- calcite CaCO3: r²SCAN+rVV10 formation energy -2.47 eV atom⁻¹ [observed: formation enthalpy -2.5032 eV/atom (298 K)]
- tetragonal Nb4GaB(100) surface (P4/mcc): r2SCAN workfunction 4.15 eV
- orthorhombic YInSe3 (Cmc21): rev-vdW-DF2 mean atomic volume 29.3 Å³/atom
- BaMgPF (P4/nmm), gap: HSE06, wavelength: 415, thickness: 500: r²SCAN with independent particles and HSE06's gap, where absorption reaches 1 per μm (remark: 0.68 eV above the gap) optical absorption edge taken at α = 1 μm⁻¹ 3.14 eV
- epsilon-TaN (P-62m): revTPSS formation energy -1.22 eV atom⁻¹ [observed: TaN (phase not stated): formation enthalpy -58.2 kcal/mol (298 K)]
- orthorhombic Fe3B2 (Cmmm): r2SCAN volumetric mass density 6.99 g cm⁻³, energy relative to competing phases 29 meV per atom, cohesive energy 5.50 eV atom⁻¹, DOS at the Fermi level 0.41 per eV per atom
- monoclinic HgSn7(SCN)8F8 (Cm): evGW0 computed band-gap energy 3.58 eV
- tetragonal In3GaP4(102) surface (I-42m): r2SCAN ionisation energy 5.44 eV
- trigonal Hf2MoC3 (P-3m1): LDA formation energy -0.69 eV atom⁻¹
- orthorhombic MgSbF5(001) surface (Pnma): r2SCAN ionisation energy 7.62 eV
- tetragonal Dy3U2Ru4(001) surface (I4/mmm): r2SCAN surface energy 1.34 J/m^2
- cubic La4As3 (I-43d): r2SCAN mean atomic volume 28.0 Å³/atom
- monoclinic Hf3C2O (C2/m): r²SCAN+rVV10 volumetric mass density 13.04 g cm⁻³, energy relative to competing phases 38 meV per atom, cohesive energy 8.11 eV atom⁻¹, DOS at the Fermi level 0.24 per eV per atom
- monoclinic BaPbO2(001) surface (C2/c): band alignment in G0W0 (on r²SCAN's bands) ionization energy (G0W0) 4.11 eV, electron affinity χ at the G_0W_0 level 1.22 eV, G0W0 hole injection barrier from silicon at the most stable surface -1.82 eV, minimum band offset relative to Si (G0W0) -1.82 eV, CBO vs Si (G0W0, most stable face) 3.39 eV
- Mg2TiN2 (P-3m1): r²SCAN+rVV10 shear modulus 73 GPa, Young's modulus 185 GPa
- hexagonal La2Si3O9 (P63/m): PBE0 formation energy -3.25 eV atom⁻¹